Computed values

Formula, Case, Method, Remark, Result
amorphous Ru50Mo50, "melt-quenched, atoms at rest", PBEsol + Kubo-Greenwood, the same calculation in r2SCAN missed its lab check on glasses; a learned potential made the glass, ρ_res 101 μΩ·cm
"a 6-atom Re cluster on bare cubic TaN(100), distorted", lowest heaped or upright form, DFT-PBEsol, "a soft, vacancy-free slab, unlike the real crystal", "shortest Re-Re distance in the cluster 2.44 Å; shortest distance to a surface N atom 2.05 Å; Bader net charge on the supported cluster (positive = electron-deficient) -0.61 e; net Hirshfeld spin moment of the cluster 0.0 μB; binding energy of the cluster to the surface, relative to the free cluster in the same frozen geometry (positive if bound) 17.65 eV"